DFT results

[DFT (LDA)] TiCrP(101̄0) slab [P6̄2m], 11.0 Å thin film (remark: doubtful): vacuum work function = 4.11 eV